Computed values

At the scalar-relativistic CCSD(T) level, a free pair of neutral helium and krypton atoms (lowest state found, classical two-body scattering using the repulsive portion of V(R), COM collision energy) (remark: the same calculation in r2SCAN missed its lab check on noble gases' repulsion below 80 eV; less sure, as one determinant describes the pair poorly) shows a momentum-transfer cross section (at 100 eV) of 1.64 Å², a momentum-transfer cross section (at 300 eV) of 0.764 Å², a momentum-transfer cross section (at 1000 eV) of 0.276 Å² and a momentum-transfer cross section (at 3000 eV) of 0.0969 Å².
At the scalar-relativistic LDA level, a free pair of neutral cadmium and gold atoms (lowest state found, classical two-body scattering using the repulsive portion of V(R), COM collision energy) (remark: not checked against measurements) shows a momentum-transfer cross section (at 100 eV) of 5.66 Å², a momentum-transfer cross section (at 300 eV) of 3.71 Å², a momentum-transfer cross section (at 1000 eV) of 2.14 Å² and a momentum-transfer cross section (at 3000 eV) of 1.21 Å².
At the scalar-relativistic Hartree-Fock level, a free pair of neutral argon and niobium atoms (lowest state found, classical two-body scattering using the repulsive portion of V(R), COM collision energy) (remark: not checked against measurements) shows a momentum-transfer cross section (at 100 eV) of 4.30 Å², a momentum-transfer cross section (at 300 eV) of 2.52 Å², a momentum-transfer cross section (at 1000 eV) of 1.25 Å² and a momentum-transfer cross section (at 3000 eV) of 0.599 Å².
At the scalar-relativistic LDA level, a free pair of neutral germanium and indium atoms (lowest state found, classical two-body scattering using the repulsive portion of V(R), COM collision energy) (remark: not checked against measurements) shows a momentum-transfer cross section (at 100 eV) of 4.45 Å², a momentum-transfer cross section (at 300 eV) of 2.89 Å² and a momentum-transfer cross section (at 1000 eV) of 1.61 Å².